{"compound": "Mo4C3", "space_group": "R3m", "system": "(11-20) surface, 4.5 Å film", "method": "r2SCAN+SOC", "theoretical band-gap energy [eV]": 0.00}
{"compound": "iridium monoboride", "space_group": "P4/nmm", "system": "(100) surface, 4.3 Å film", "method": "HISS", "theoretical band-gap energy [eV]": 0.00}
{"compound": "Ba3Ga4Si2", "space_group": "C2/m", "method": "HSE", "theoretical band-gap energy [eV]": 0.00}
{"compound": "Cs2AgRhF6", "space_group": "Fm-3m", "system": "(110) surface, 12.4 Å film", "method": "HSE12", "theoretical band-gap energy [eV]": 3.78}
{"compound": "3R-CaGe2", "space_group": "R-3m", "method": "rMS-RPBEl", "theoretical band-gap energy [eV]": 0.00}
{"compound": "Na2US3", "space_group": "C2/m", "system": "(010) surface, 17.8 Å film", "method": "GGA-PBEsol", "theoretical band-gap energy [eV]": 0.00}
{"compound": "Gd2S3-type scandium oxide", "system": "(100) surface, 11.2 Å film", "method": "HSE", "theoretical band-gap energy [eV]": 4.27, "expt.": "bulk Sc2O3 (Ia-3): band gap = 6.0 eV (approximate)"}
{"compound": "Sc3Rh2Al", "space_group": "P4/mmm", "system": "(110) surface, 9.1 Å film", "method": "HISS+SOC", "theoretical band-gap energy [eV]": 0.00}
{"compound": "TiPt2Zn2", "space_group": "C2/m", "system": "(001) surface, 13.3 Å film", "method": "HSEsol", "theoretical band-gap energy [eV]": 0.00}
{"compound": "BiAs3Se6", "space_group": "P2_1/m", "system": "(010) surface, 7.7 Å film", "method": "HSE", "theoretical band-gap energy [eV]": 1.16}
{"compound": "Sc2PdCu", "space_group": "P4/mmm", "method": "HSE", "theoretical band-gap energy [eV]": 0.00}
{"compound": "Ca2SnO4", "space_group": "Pbam", "system": "(100) surface, 5.7 Å film", "method": "HSE12s", "theoretical band-gap energy [eV]": 2.95, "expt.": "bulk Ca2SnO4 (Pbam): band gap = 5.05 eV"}